OFR2 run on B2 ZnAu finished: N(E) within ~0.2 eV of EF = 0.232 states/eV per atom, average band velocity magnitude at EF = 15.28 10⁵ m/s